DFT results

tetragonal GaHF2 (P4/mmm), on the lattice of ScHF2 by LDA -> computed band gap 0.00 eV
rhombohedral ScNaF4 (R-3m) by PBEsol -> computed band gap 6.25 eV
tetragonal Sr2GaTaO6 (I4/m) by HSE06 -> computed band gap 5.71 eV
tetragonal PbAl2TiO6 (P4/mmm), at 10 GPa by HSE06 -> computed band gap 1.21 eV
YGa2AlN4 (Pm), +1.6% biaxial strain in the (001) plane by GW (G0W0@PBE) -> computed band gap 2.25 eV
trigonal Mg3Se2Te (P3m1) by LDA -> computed band gap 1.44 eV
tetragonal Li5PH2 (P4/mmm) by PBE+D3(BJ) -> computed band gap 0.72 eV
tetragonal Ge2HfSnO6 (I4/m) by HSE06@PBE -> computed band gap 2.59 eV
Mo2Cu (Fm-3m) by PBEsol -> computed band gap 0.00 eV
rock-salt TiN (Fm-3m), -1% uniaxial strain along [110] by r2SCAN -> computed band gap 0.00 eV [experimental value: unstrained TiN (rock-salt (B1), Fm-3m): band gap 0 eV (a metal, no gap)]
orthorhombic NaLaTi2O6 (Cmmm) by HSEsol -> computed band gap 2.98 eV
AlPO4 (P21), -3% biaxial strain in the (010) plane by HSE06@PBE -> computed band gap 7.33 eV [experimental value: unstrained AlPO4 (phase not stated): optical gap 8.1 eV]